Simulation summary

Within r2SCAN on PBEsol geometries, antisite mixing between the sublattices of Si1 Ti1 (Pnma, orthorhombic) (long-range order parameter 0.75, where 1 is ordered and 0 random) (remark: run without spin, though such a defect may be magnetic; the lattice partly rebuilt itself on relaxing; a cell changed shape, which a film might not allow) is found to have a density of states at the Fermi level of 0.56 states/(eV atom) and an excess energy per atom over the defect-free crystal of 0.303 eV atom⁻¹.
A free-standing 3.13 nm thick (100) film of RuAl (Pm-3m) (21 atomic layers, both faces Al-terminated) was studied in PBEsol + non-self-consistent spin-orbit coupling on rescaled r2SCAN geometries, where its density of states at the Fermi level equals 0.702 states/(eV atom).
A freestanding 3.03 nm thick membrane with (111) surface orientation, made of Al1 Ir1 (Pm-3m, cubic) (35 atomic layers, both faces Al-terminated) was studied in RPBE on rescaled r2SCAN geometries, where its density of states at the Fermi level equals 0.189 states/(eV atom).
Within PBEsol on rescaled r2SCAN geometries, a freestanding 1.35 nm thick membrane with (110) surface orientation, made of Rh (Fm-3m, cubic) (10 atomic layers) (remark: functionals differ widely on its moments) is found to have a density of states at the Fermi level of 1.41 states/(eV atom).
Within r²SCAN, a freestanding 2.34 nm thick membrane with (001) surface orientation, made of Si2 Ti1 (Fddd, orthorhombic) (with a the shortest axis and c the longest, 11 atomic layers) is found to have a density of states at the Fermi level of 0.427 states/(eV atom).
Within LDA on PBEsol geometries, randomly located carbon vacancy defects (V_C) in C1 W1 (P-6m2, hexagonal) (5.9 per 100 lattice sites, or 12% of the C sites) is found to have a density of states at the Fermi level of 0.31 states/(eV atom).
N atoms randomly occupying interstitial sites in Ru (P6_3/mmc, hexagonal) (12.0 per 100 lattice sites) was studied in PBEsol, where its density of states at the Fermi level equals 0.88 states/(eV atom).
Within LDA on PBEsol geometries, C randomly substituted for N in N1 Ta1 (P-6m2, hexagonal) (2.9 per 100 lattice sites, or 6% of the N sites) is found to have a density of states at the Fermi level of 0.20 states/(eV atom).
A freestanding 0.73 nm thick membrane with (111) surface orientation, made of Mo (Im-3m, cubic) (8 atomic layers, with 5.8 N atoms/nm² adsorbed in an ordered layer on the top face) was studied in PBEsol on rescaled r2SCAN geometries, where its Fermi-level DOS normalized per conductor atom equals 0.632 states/(eV atom).
Mo randomly substituted for Si in Mo3 Si1 (Pm-3n, cubic) (6.2 per 100 lattice sites, or 25% of the Si sites) was studied in r2SCAN on PBEsol geometries, where its density of states at the Fermi level equals 0.56 states/(eV atom).
A freestanding 0.31 nm thick membrane with (111) surface orientation, made of Co1 Si2 (Fm-3m, cubic) (3 atomic layers, both faces Si-terminated and cut 0.77 Å above the next Co layer) was studied in PBEsol on rescaled r2SCAN geometries, where its density of states at the Fermi level equals 0.410 states/(eV atom).
A free-standing 1.83 nm thick (100) film of ZrN (Fm-3m) (8 atomic layers) was studied in RPBE on rescaled r2SCAN geometries, where its density of states at the Fermi level equals 0.326 states/(eV atom).
Within PBEsol on rescaled r2SCAN geometries, an isolated [110] nanowire with a diameter of 1.24 nm, made of Ir (Fm-3m, cubic) (23 atoms per repeat) (remark: functionals differ widely on its moments; its moments gain little, and may vanish with more k-points) is found to have a density of states at the Fermi level of 1.42 states/(eV atom).
Antisite mixing between the sublattices of Ni1 Si1 (Pnma, orthorhombic) (long-range order parameter 0.90, where 1 is ordered and 0 random) was studied in r2SCAN on PBEsol geometries, where its density of states at the Fermi level equals 0.29 states/(eV atom) and its excess energy per atom over the defect-free crystal equals 0.095 eV atom⁻¹.
Within PBEsol on rescaled r2SCAN geometries, a freestanding 3.93 nm thick membrane with (100) surface orientation, made of Cu (Fm-3m, cubic) (22 atomic layers) is found to have a density of states at the Fermi level of 0.306 states/(eV atom).
Within RPBE on rescaled r2SCAN geometries, a free-standing 0.93 nm diameter [111] nanowire of Al3Sc (Pm-3m) (28 atoms per repeat, as Al21Sc7) (remark: run without spin, though it may be magnetic) is found to have a density of states at the Fermi level of 0.625 states/(eV atom).
Within PBEsol on rescaled r2SCAN geometries, a freestanding 1.75 nm thick membrane with (0001) surface orientation, made of Mo1 P1 (P-6m2, hexagonal) (11 atomic layers, both faces P-terminated) is found to have a density of states at the Fermi level of 0.520 states/(eV atom).
A free-standing 0.61 nm diameter [100] nanowire of NiSi2 (Fm-3m) (12 atoms per repeat, as Ni4Si8) was studied in PBEsol on rescaled r2SCAN geometries (remark: partly reconstructed from the ideal cut; run without spin, though it may be magnetic), where its density of states at the Fermi level equals 0.616 states/(eV atom).
Randomly located aluminum vacancy defects (V_Al) in Al1 Ni1 (Pm-3m, cubic) (11.8 per 100 lattice sites, or 24% of the Al sites) was studied in LDA on PBEsol geometries (remark: many defects may have changed form on relaxing; not fully relaxed), where its density of states at the Fermi level equals 0.53 states/(eV atom).
A free-standing 1.65 nm diameter [111] nanowire of W (Im-3m) (37 atoms per repeat) was studied in PBEsol on rescaled r2SCAN geometries, where its density of states at the Fermi level equals 0.646 states/(eV atom).
Within PBEsol on rescaled r2SCAN geometries, a free-standing 0.41 nm thick (100) film of Au (Fm-3m) (2 atomic layers) is found to have a density of states at the Fermi level of 0.331 states/(eV atom).
Within PBEsol, a-Rh65O35 (melt-quenched) (remark: a learned potential made the glass) is found to have a density of states at the Fermi level of 1.0 states/(eV atom).
Randomly located molybdenum vacancy defects (V_Mo) in Mo5 Si3 (I4/mcm, tetragonal) (6.2 per 100 lattice sites, or 10% of the Mo sites) was studied in r2SCAN on PBEsol geometries, where its density of states at the Fermi level equals 0.56 states/(eV atom).
Within r2SCAN on PBEsol geometries, randomly placed C atoms on N sites in HfN (Fm-3m) (5.8 per 100 lattice sites, or 12% of the N sites) is found to have a density of states at the Fermi level of 0.30 states/(eV atom).
A freestanding 0.63 nm thick membrane with (0001) surface orientation, made of Si2 V1 (P6_222, hexagonal) (3 atomic layers) was studied in PBEsol on rescaled r2SCAN geometries, where its density of states at the Fermi level equals 0.685 states/(eV atom).
Within r²SCAN, a freestanding 0.79 nm thick membrane with (001) surface orientation, made of Mo2 N1 (I4_1/amd, tetragonal) (12 atomic layers) is found to have a density of states at the Fermi level of 0.458 states/(eV atom).
Ir randomly substituted for Si in Ir1 Si1 (Pnma, orthorhombic) (12.0 per 100 lattice sites, or 24% of the Si sites) was studied in r2SCAN on PBEsol geometries (remark: many defects may have changed form on relaxing; a cell changed shape, which a film might not allow), where its density of states at the Fermi level equals 0.51 states/(eV atom).
A freestanding 1.13 nm thick membrane with (110) surface orientation, made of Al (Fm-3m, cubic) (8 atomic layers) was studied in RPBE on rescaled r2SCAN geometries, where its density of states at the Fermi level equals 0.459 states/(eV atom).
A freestanding 2.27 nm thick membrane with (110) surface orientation, made of Si2 W1 (I4/mmm, tetragonal) (10 atomic layers) was studied in RPBE on rescaled r2SCAN geometries, where its density of states at the Fermi level equals 0.334 states/(eV atom).
O randomly substituted for N in N1 Ti1 (Fm-3m, cubic) (5.8 per 100 lattice sites, or 12% of the N sites) was studied in r2SCAN on PBEsol geometries, where its density of states at the Fermi level equals 0.39 states/(eV atom).
Within LDA on PBEsol geometries, Al randomly substituted for Cu in Al1 Cu3 (Pmmn, orthorhombic) (6.2 per 100 lattice sites, or 8% of the Cu sites) is found to have a density of states at the Fermi level of 0.26 states/(eV atom).
Within RPBE on rescaled r2SCAN geometries, a free-standing 0.78 nm thick (001) film of MoSi2 (I4/mmm) (6 atomic layers, both faces Si-terminated and cut 1.29 Å above the next Mo layer, with 9.7 H atoms/nm² adsorbed in an ordered layer on the top face) is found to have a Fermi-level DOS normalized per conductor atom of 0.789 states/(eV atom).